DFT results

the initially clean α-Al$_{2}$O$_{3}$(0001) surface after adsorption of 5.1 HF molecules per nm² (surface unit cell of 1.37 nm²) was studied in r2SCAN+rVV10 (remark: a rebuilt layer, which a real surface needn't reach; from a provisional projection), where its mean ICOHP of the intact back bonds to Al before the modification (surface O bonded to 1 H of the added atoms) equals -5.69 eV and its mean ICOHP of the intact back bonds to Al after the modification (surface O bonded to 1 H of the added atoms) equals -4.28 eV. dissociative electron ionisation of an isolated PtCl molecule (products: Pt, Cl⁺, 2 e⁻) was studied in r2SCAN-D4//ωB97X-D3(BJ) (remark: not checked against measurements; a ground state's spin is unsure), where its thermochemical threshold energy at 0 K equals 16.43 eV.